First-principles data

According to r²SCAN+rVV10, amorphous Sb17As13Te70 (remark: a learned potential made the glass; this method failed its lab check; its conductivities tend to be low) has a κ_AF at 300 K of 0.143 W/m-K and a thermal diffusivity a (T = 300 K) of 0.122 mm²/s.
According to r²SCAN+rVV10, amorphous Si37Ge10Te53 (remark: a learned potential made the glass; this method failed its lab check; its conductivities tend to be low) has a κ_AF at 300 K of 0.130 W/m-K and a thermal diffusivity a (T = 300 K) of 0.112 mm²/s.
At the r²SCAN+rVV10 level, a-In₀.₅₉Zn₀.₂₇Ga₀.₁₄O₁.₃₆₅ (remark: a learned potential made the glass; this method failed its lab check; its conductivities tend to be low) shows a κ_AF at 300 K of 0.788 W/m-K and a thermal diffusivity a (T = 300 K) of 0.306 mm²/s.
According to r²SCAN+rVV10, a-Y₂O₃-HfO₂-ZrO₂ (36.8 mol% ZrO₂ and 22.7 mol% Y₂O₃, balance HfO₂) (remark: a learned potential made the glass; this method failed its lab check; its conductivities tend to be low) has a κ_AF at 300 K of 0.896 W/m-K and a thermal diffusivity a (T = 300 K) of 0.366 mm²/s.